compound & case & theory & remark & mean initial-state O 1s binding-energy shift (relative to the same atoms without the defect) [eV] \\
\hline
InGaZnO$_{4}$ (amorphous) & 14 non-hydroxyl O atoms (those within 4 Å of the defect) at interstitial H (charge +1; as a hydroxyl; nearest metals Ga at 2.3 Å, Zn at 2.6 Å, In at 2.8 Å, In at 2.9 Å and In at 3.0 Å) & r2SCAN & not checked against measurements; a learned potential made the glass; includes a lasting rearrangement of the glass; without the cell's charged background, about 0.2 eV higher per unit of positive charge & -0.05 \\